Calculated properties

crystal & space group & system & theory & remark & result \\
\hline
monoclinic ZrO2 & P21/c & La on Zr's site next to Sc on Zr's site, charge -1, spin 1/2, about C1 symmetry, nucleus: O with 1 Sc at 2.04 Å, 1 Zr at 2.09 Å, 1 O at 2.12 Å and 1 La at 2.37 Å, with the most spin & hybrid DFT (HSE06) & this charge is never the stable one & smallest-magnitude principal value of the ¹⁷O hyperfine tensor 17.8 MHz; intermediate-magnitude principal value of the ¹⁷O hyperfine tensor 18.9 MHz; ¹⁷O principal hyperfine coupling constant (largest in magnitude) -219 MHz; core spin-polarisation contribution to A_iso(¹⁷O) 68.3 MHz \\
Langmuir–Hinshelwood step EtCp_ad + O_ad → cyclo[C(CH2CH2)CHCHCHCH]_ad + OH_ad on Ir(100) & - & - & rev-vdW-DF2 & - & breaking C-H bond distance at the TS 1.37 angstrom; H-O bond length in the transition state (forming bond) 1.34 angstrom; abs(ν_imag) at the TS, rigid slab 1519 1/cm; total net Bader charge of the adsorbed species in the TS geometry -0.79 e; ZPE(TS) − ZPE(reactant state) -0.16 eV \\
Rh(111) (clean) & - & band of the rock of CH3 bonded to Al and Rh (the higher in wavenumber of 2 such; one mode per cell) at the reacting site before the step Cl* + AlMe2* → AlMe2Cl (earlier: AlMe2Cl monomer dissociates at its bond to Cl), cell area 1.0 nm² & rev-vdW-DF2 & such values missed their lab check in r2SCAN+rVV10 & harmonic wavenumber 708 1/cm \\
NTa & P-62m, No. 189 & W substituting for Ta, lowest-energy inequivalent site, rich limits bounded by the elemental phases or spontaneous vacancy formation, competing compounds not considered & PBEsol on r2SCAN geometries & not checked against measurements; may not be converged with the cell's size & heat of solution of bulk tungsten at the Ta-rich limit 1.84 eV; heat of solution of bulk tungsten at the N-rich limit -0.85 eV \\